Simulation summary

Task: estimate the GGA-PBEsol result for the (010) Hf2S3 surface [C2/m] (10.6 Å thin film).
Answer: surface energy γ 0.80 J/m²

Q: What does r²SCAN give for Fe substituting for Ru in 4H-BaRuO3 [P63/mmc] (1 in 8)?
A: The spin polarization near the Fermi level is -15.53 %, the total spin moment m_s of the cell is 6.278 μB and the maximum local spin moment is 3.790 μB.

Q: What does GGA-PBEsol give for RuNi4Ga5 [P4/mmm]?
A: The volume per atom is 12.2 A^3/atom.

Task: estimate the r²SCAN result for the (001) Pd6Au3In2Sb surface [Immm] (12.9 Å thin film).
Answer: calculated bandgap energy 0.00 eV